Calculated properties

r2SCAN+rVV10 with PBEsol's Born charges and ε∞ gives SrZrO3 perovskite (1 Mg_Zr + 1 O vacancy per 8 f.u.) (stress-free P1 cell, most stable ordering found, pseudocubic frame with a ≤ b ≤ c, single-domain state at 0 K, strain held fixed) (remark: this method missed its lab check) a static relative permittivity εr (lowest principal value) of 24.5, an intermediate principal static relative permittivity of 29.0 and a static dielectric constant εs (largest principal component) of 33.8.
r2SCAN+rVV10 with PBEsol's Born charges and ε∞ predicts that the 8-formula-unit CaTiO3 perovskite supercell with 2 Na substituted for Ca and 2 Ta for Ti (monodomain at 0 K and constant strain, one unstressed quasi-random configuration, SG P1, pseudocubic lattice parameters a ≤ b ≤ c) (remark: this method missed its lab check; the perovskite cell's tilts and polarity may come from its cation order; the cell is polar, so this may be a frozen ferroelectric's response; its force constants are noisier than usual; r2SCAN+rVV10 overestimates undoped CaTiO3's permittivity) has a static relative permittivity εr (lowest principal value) of 58.1, an intermediate principal static relative permittivity of 154 and a static dielectric constant εs (largest principal component) of 291.